First-principles data

According to PBEsol on HSE06 geometries, a C_O center in alpha-quartz SiO2 (charge 0, spin 1, about C1 symmetry, nucleus: O with 2 Si at 1.61 to 1.62 Å, 2.79 Å from the atom with the most spin) has an isotropic part of the ¹⁷O hyperfine tensor of -1.24 MHz, a ¹⁷O dipolar hyperfine coupling T (A∥ = a_iso + 2T) of -2.48 MHz, a ¹⁷O quadrupole coupling constant of -4.85 MHz and a ∫(ρ↑ − ρ↓) dV over the atom's Voronoi cell of 0.035 electrons.